DFT results

DFT (r2SCAN) run on Ag4CdHgSn2S4Se4 [P1] finished: E_mix (ref. Ag2CdSnS2Se2 and Ag2HgSnS2Se2, both C2) = 0.083 meV/atom